{"formula": "CaMgO2", "sg": "P4/mmm, tetragonal", "xc": "TPSS", "remark": "doubtful: it includes the strain energy of another functional's geometry", "mixing enthalpy with respect to Fm-3m CaO and Fm-3m MgO [meV atom⁻¹]": 165.1}